## C12H12F6N2O4Si (space group P21/c)
r²SCAN+rVV10 results
electron effective mass: 4.50 m₀

## Ca₃MgCu₃ (space group P2₁/m, no. 11)
r2SCAN results
E_f: -0.1 eV per atom

## Ba3Ca4Sn4 (space group Immm)
r²SCAN + spin-orbit coupling results
magnitude of the valence-band spin splitting: 0.00 meV
linear-in-k valence-band spin-splitting parameter: 0.00 eV Å
SOC-induced conduction-band spin splitting: 0.00 meV
linear spin-splitting coefficient of the conduction band: 0.00 eV Å

## FrLa₂CuS₄ (space group Cmcm, no. 63)
r²SCAN+rVV10 results
average Bader charge of Fr: 0.80 e
average Bader charge of La: 1.90 e
average Bader charge of Cu: 0.46 e
average Bader charge of S: -1.26 e

## LaAgSbO (space group P4/nmm, no. 129)
r2SCAN results
plasma energy ħω_p: 3.48 eV
root-mean-square Fermi velocity: 6.52 ×10⁵ m/s
figure of merit ρ_0λ: 27.4 ×10⁻¹⁶ Ω m²
lowest Drude plasma frequency: 0.54 eV
ω_p,max: 4.25 eV
ρλ product along the best axis: 18.5 ×10⁻¹⁶ Ω m²

## La₃Pt₄Al₂ (space group C2/m, no. 12)
r2SCAN results
CIELAB lightness: 74
CIELAB a* (+ red, − green): 4
CIELAB b*: 6
CIE 1976 a,b chroma: 7

## NaLiB₂N₂H₁₀ (space group P1̄, no. 2)
r2SCAN results
average Bader charge of Na: 0.88 e
average Bader charge of Li: 0.90 e
average Bader charge of B: 1.95 e
average Bader charge of N: -1.49 e
average Bader charge of H: -0.27 e

## LaIrC2 (space group Cc)
r2SCAN results
incompressibility: 170 GPa

## Ca2MgGa3 (space group Cm)
r2SCAN results
electric field gradient V_zz at Mg: 0.90 ×10²¹ V/m²
EFG asymmetry parameter η at the Mg site: 0.91
Mg quadrupolar coupling magnitude: 4.35 MHz
maximum magnesium nuclear quadrupole resonance (NQR) frequency: 1.17 MHz

## Y₂InSe (space group R3̄m, no. 166)
r²SCAN+rVV10 results
CIELAB lightness: 77
CIELAB a* (+ red, − green): -1
CIELAB b*: 16
CIE 1976 a,b chroma: 16

## SrBi4Fe4TiO15 (space group Cm)
r²SCAN+U results
electric field gradient V_zz at Sr: 4.74 ×10²¹ V/m²
EFG asymmetry parameter η at the Sr site: 0.31
Sr quadrupolar coupling magnitude: 34.9 MHz
maximum strontium nuclear quadrupole resonance (NQR) frequency: 5.77 MHz
electric field gradient V_zz at Ti: 3.07 ×10²¹ V/m²
EFG asymmetry parameter η at the Ti site: 0.33

## cubic perovskite SrRuO₃
r2SCAN results
elastic modulus c11: 360 GPa
elastic modulus c12: 96.0 GPa
elastic modulus c44: 76.5 GPa

## RbCuTiS3 (space group P21/m)
r2SCAN results
E_f: -1.3 eV per atom

## Fe2F5·2H2O (space group C2/c)
r²SCAN+U results
elastic modulus c11: 107 GPa
elastic modulus c12: 36.8 GPa
elastic modulus c13: 56.6 GPa
elastic modulus c22: 69.6 GPa
elastic modulus c23: 35.6 GPa
elastic modulus c33: 123 GPa

## Ca₂Ni₃ (space group Immm, no. 71)
r2SCAN results
ε′(633 nm): -1.2
imaginary part of the relative permittivity at 633 nm: 16

## C8H8Cl4N4Pt (space group Cmce)
r²SCAN+rVV10 results
atomic volume: 12 Å³ per atom

## La3Rh4Si4 (space group Immm)
r2SCAN results
unscreened Drude plasma energy: 2.97 eV
lowest unscreened intraband plasma energy over electric-field directions: 2.01 eV
energy of the lowest-lying plasmon: 14.32 eV
localized surface plasmon resonance quality factor −ε_1/ε_2 at 633 nm: 0.05
solar absorptance of an opaque sample: 45 %
visible light transmittance of a 10 nm film: 35 %

## CaNiIrSi₂ (space group I4̄m2, no. 119)
r2SCAN results
electric field gradient V_zz at Ca: -1.32 ×10²¹ V/m²
EFG asymmetry parameter η at the Ca site: 0.01
Ca quadrupolar coupling magnitude: 1.30 MHz
maximum calcium nuclear quadrupole resonance (NQR) frequency: 0.279 MHz
electric field gradient V_zz at Ni: -2.70 ×10²¹ V/m²
EFG asymmetry parameter η at the Ni site: 0.07

## Pd₂ZnIn (space group P4/mmm, no. 123)
r2SCAN results
average Bader charge of Pd: -0.56 e
average Bader charge of Zn: 0.44 e
average Bader charge of In: 0.67 e

## CaLaPuN₃ (space group P2₁/m, no. 11)
r2SCAN results
atomic volume: 16 Å³ per atom

## KCaCdBr₅ (space group C2/c, no. 15)
r²SCAN+rVV10 results
number of 3p electrons per potassium atom in filled states: 6.0
DOS-weighted average of E − E_VBM over occupied K 3p states: -11.92 eV
number of 4d electrons per cadmium atom in filled states: 10
DOS-weighted average of E − E_VBM over occupied Cd 4d states: -7.01 eV
number of 4p electrons per bromine atom in filled states: 5.7
DOS-weighted average of E − E_VBM over occupied Br 4p states: -1.13 eV

## Ca₂PdCu₃P₄ (space group P4̄m2, no. 115)
r2SCAN results
electric field gradient V_zz at Ca: 0.32 ×10²¹ V/m²
EFG asymmetry parameter η at the Ca site: 0.84
Ca quadrupolar coupling magnitude: 0.314 MHz
maximum calcium nuclear quadrupole resonance (NQR) frequency: 0.062 MHz

## Pb₂Np₃S₈ (space group C2/m, no. 12)
r²SCAN+rVV10 results
shortest Np–S bond length: 2.63 angstrom
shortest Pb–S bond length: 2.94 angstrom

## In2Te3 (space group Cm)
r²SCAN+rVV10 results
remark: elastically unstable
elastic modulus c46: 3.8 GPa

## AsO₂ (space group Pnma, no. 62)
r²SCAN+rVV10 results
⟨V_Bader⟩(As): 11.5 Å^3
⟨V_Bader⟩(O): 14.4 Å^3

## LaMg₃Rh (space group P2₁/m, no. 11)
r2SCAN results
G: 19.7 GPa
modulus of elasticity in tension: 52.1 GPa
Poisson's ratio: 0.32
density ρ: 4.48 g/cm3
K: 48.1 GPa
A^U: 1.3

## CrNi₅Ir₂ (space group Pbam, no. 55)
r2SCAN results
D(E_F): 1.08 per eV per atom

## Y₂GeTe (space group R3̄m, no. 166)
r²SCAN+rVV10 results
number of 4d electrons per yttrium atom in filled states: 2.0
number of 4s electrons per germanium atom in filled states: 1.4
occupied Ge 4s band centre relative to E_F: -7.79 eV
number of 4p electrons per germanium atom in filled states: 3.3
occupied Ge 4p band centre relative to E_F: -1.34 eV
number of 5s electrons per tellurium atom in filled states: 1.7

## CoPtBe₂ (space group Fm3̄m, no. 225)
r2SCAN results
atomic volume: 10 Å³ per atom

## CsRbPbCl₄ (space group I4mm, no. 107)
r²SCAN+rVV10 results
energy separation between the two highest valence bands: 1.56 eV

## Ca₆MgAu₂ (space group Immm, no. 71)
r2SCAN results
shortest Mg–Au bond length: 2.98 angstrom
shortest Ca–Au bond length: 2.99 angstrom
shortest Ca–Mg bond length: 3.44 angstrom

## AlPO4 (space group C2)
r2SCAN results
E_hull: 14 meV/atom
cohesive energy: 5.90 eV per atom
density ρ: 2.09 g/cm3
measured: AlPO4 (berlinite (α-quartz type), P3121): density = 2.618 g/cm³ (298 K, X-ray diffraction)